Computed values

PBEsol predicts that Ag2MgGeS4 in Ama2 has a volume per atom of 21.8 Å^3/atom. r2SCAN predicts that orthorhombic PtGa4 (110) in Ccce (10.1 Å thick film) (remark: doubtful: it includes the strain energy of another functional's geometry) has an E_surf of 0.79 J/m². PBE+D3(BJ) predicts that an atomically thin sheet of orthorhombic ScNbSe2Te2 in Pmn2_1 (1-layer) has a cleaving energy of 0.47 J/m². PBEsol predicts that monoclinic CuMgS2 in C2/m has a shortest interatomic contact of 2.299 Å.